Computed values

AgIn3As2S2 [P-4m2], at 4.5 GPa by DFT-PBEsol => atomic volume 24 A^3/atom